Computed values

Calculations on magnesite (MgCO<sub>3</sub>) (space group R-3c) (ε_[11-20] = +3.6%, uniaxial) with PBE yield a lowest Γ-point phonon frequency excluding acoustic modes (imaginary reported as negative) of 191.7 cm⁻¹, an average high-frequency dielectric constant of 2.741 and a mean long-wavelength refractive index of 1.656. When unstrained MgCO3 (magnesite, R-3c) is measured, the refractive index is 1.65 (at 589 nm, mean of the principal indices).
Calculations on Sr<sub>2</sub>LaNbO<sub>6</sub> (space group P4/mmm) with PBE yield an enthalpy of formation of -2.68 eV/atom.
Calculations on TiNiSi<sub>4</sub> (space group R-3m) with LDA yield a lowest Γ-point phonon frequency excluding acoustic modes (imaginary reported as negative) of 160.5 cm⁻¹.
Calculations on Heusler VFe<sub>2</sub>Si with PET-OMat-S (machine-learned potential) yield a C11 of 216.5 GPa, a C12 of 249.2 GPa and a C44 of 109.0 GPa.